Simulation summary

Zr2AgIn in P4/mmm, (110) surface, 4.4 Å film
functional: vdW-DF-C09
remark: doubtful: it includes the strain energy of another functional's geometry
surface energy γ: 1.77 J/m²